DFT results

Y2IrNi in P21/m, no. 11 by PBEsol => density of states within about 0.2 eV of the Fermi level 0.594 states/eV per atom
Zr3Fe(100) in Cmcm, no. 63, 8.1 Å thin film by HSEsol (remark: doubtful: the run may have ended in a false, metastable or unconverged electronic or spin state) => net magnetic moment 0.30 μB per atom
CoAu3Ni3 in Imm2, no. 44 by PBEsol => density of states within about 0.4 eV of the Fermi level 1.212 states/eV per atom, spin polarisation near the Fermi level -50.48 %, largest spin moment on one atom 1.805 μB
WCuAl(11-20) in P3112, no. 151, 8.8 Å thin film by PBEsol => surface energy 2.22 J/m²
cubic perovskite barium zirconate, Li at the Zr position, 1-in-8 replacement by r2SCAN-L (remark: doubtful: it includes the strain energy of another functional's geometry) => substitution energy 11.05 eV
Nb4VGa3(101) in I4/mcm, no. 140, 11.1 Å thin film by r2SCAN => work function 3.98 eV
Ba5CaMg4(101) in P4/mmm, no. 123, 16.7 Å thin film by HSE06 => work function 2.67 eV
Ca2Ag6Zn in P-3m1, no. 164, Cu at the Ag position, 1-in-18 replacement by PET-OMat-S (machine-learned potential) => substitution energy 0.28 eV
RbKZn2P2 in P-3m1, (11-20) surface, 10.1 Å film by MACE-MPA-0+D3(BJ) (machine-learned potential) => surface energy 0.71 J/m²
RuTlOCl4 in C2/m, no. 12 by LDA (remark: doubtful: it includes the strain energy of another functional's geometry) => formation energy -0.99 eV per atom
Zr2CuAs4 in P-4m2, no. 115 by r2SCAN => lattice constant a 3.759 Å, lattice constant c 9.183 Å
KCrTe2 in R-3m by HSE06 => largest spin moment on one atom 3.411 μB